Calculated properties

DFT (LDA) gives In4NPAs2 (space group P3m1, No. 156) (+3% biaxial strain in the (10-10) plane) a calculated band gap of 0.00 eV.